compound; symmetry; system; method; electron affinity [eV]
monoclinic YNbO4(001); P2/c; 10.5 Å film; DFT-LDA; 3.83